Crystal; Space group; Case; Theory; Remark; Formation energy E_f [eV]
orthorhombic Ta3NbW2Ru2; Pmm2, No. 25; neutral Ru antisite on the W site (RuW), 32-atom simulation cell, with respect to the elemental phases; DFT (PBEsol); -; -0.30
monoclinic Ca3Cu4Si2; C2/m, No. 12; neutral native Si interstitial (Si_i), 27-atom simulation cell, with respect to the elemental phases; vdW-DF3-opt2; doubtful: it includes the strain energy of another functional's geometry; -0.04
MgAu5Cu4; P4/mmm; neutral Mg vacancy, 40-atom cell, from the pure elements; r2SCAN meta-GGA; -; 1.90
triclinic MnCl2Br2; P-1, No. 2; neutral Cl vacancy (VCl), 30-atom simulation cell, with respect to the elemental phases; HSE06 hybrid DFT; doubtful: it includes the strain energy of another functional's geometry; 0.27
tetragonal La2Au3AgSi4; P-4m2, No. 115; neutral O interstitial (O_i), 30-atom simulation cell, with respect to the elemental phases; DFT (PBEsol); -; -2.28
Ga3Al5As8; Pm; neutral As vacancy (site 5 of 8), 64-atom cell, from the pure elements; DFT-LDA; doubtful: it includes the strain energy of another functional's geometry; 4.09
Ni3Al8; C2/m; neutral Ni vacancy (next to 12 Al), 33-atom cell, Al-rich; DFT (PBEsol); -; 0.55
orthorhombic Fr2CdSe2; Ibam, No. 72; neutral Cd vacancy (VCd), 30-atom simulation cell, with respect to the elemental phases; DFT (PBEsol); -; 3.27
monoclinic GaAlPSb; Pm, No. 6; neutral P vacancy (VP) (site 2 of 3), 24-atom simulation cell, with respect to the elemental phases; DFT (PBEsol); -; 3.22
cubic Sr2TiOsO6; Fm-3m, No. 225; neutral O vacancy (VO), 40-atom simulation cell, with respect to the elemental phases; r2SCAN+D3(BJ); -; 5.08
tetragonal Hf3CN2; P4/mmm, No. 123; neutral N vacancy (VN) (site 3 of 3), 48-atom simulation cell, with respect to the elemental phases; DFT (PBEsol); -; 3.68
monoclinic In2Ga5As6Sb; Cm, No. 8; neutral native Ga interstitial (Ga_i), 42-atom simulation cell, with respect to the elemental phases; DFT (PBEsol); doubtful; 1.79
SnGe6Si; R3; neutral Sn vacancy, 32-atom cell, from the pure elements; PET-MAD-S 1.6 (machine-learned potential); -; 1.96
La5Pb3Se; P63/mcm; neutral Se-on-Pb antisite, 36-atom cell, from the pure elements; DFT (PBEsol); -; -1.64
trigonal Ga6N2P3As; P3m1, No. 156; neutral As vacancy (VAs), 48-atom simulation cell, with respect to the elemental phases; vdW-DF3-opt2; doubtful; 1.99
monoclinic InAl4As3Sb2; Cm, No. 8; neutral In antisite on the As site (InAs) (site 2 of 3), 30-atom simulation cell, with respect to the elemental phases; MACE-MPA-0 (machine-learned potential); -; 2.18
Ti3SiO8; Cm; neutral Ti vacancy (5-fold site), 36-atom cell, from the pure elements; r2SCAN+rVV10; doubtful: it includes the strain energy of another functional's geometry; 15.52
trigonal TaNbMo5P7; P3m1, No. 156; neutral Mo vacancy (VMo) (site 2 of 5), 42-atom simulation cell, with respect to the elemental phases; PET-MAD-S 1.6 (machine-learned potential); -; 2.01
monoclinic Ba2Pd6BSb; C2/m, No. 12; neutral B antisite on the Pd site (BPd), 30-atom simulation cell, with respect to the elemental phases; MACE-MPA-0 (machine-learned potential); -; 1.48
hexagonal Pt2Zn3Sn2; P63/mmc, No. 194; neutral Pt antisite on the Zn site (PtZn) (9-fold site), 42-atom simulation cell, with respect to the elemental phases; r2SCAN+SOC; doubtful: it includes the strain energy of another functional's geometry; 0.46
Cu7Ge; Fm-3m; neutral Ge-on-Cu antisite (next to 12 Cu), 32-atom cell, Ge-rich; PET-MAD-S 1.6 (machine-learned potential); -; 0.06
trigonal Mg2ZnO3; P-3m1, No. 164; neutral O vacancy (VO) (next to 6 Mg), 24-atom simulation cell, with respect to the elemental phases; r2SCAN meta-GGA; -; 7.46
orthorhombic MgSc6Cu5; Cmmm, No. 65; neutral Sc antisite on the Cu site (ScCu) (site 3 of 3), 36-atom simulation cell, with respect to the elemental phases; DFT (PBEsol); -; 1.64
tetragonal RhPd2Cu5; I4/mmm, No. 139; neutral Rh antisite on the Pd site (RhPd), 32-atom simulation cell, with respect to the elemental phases; HSE06 hybrid DFT; doubtful: it includes the strain energy of another functional's geometry; 0.83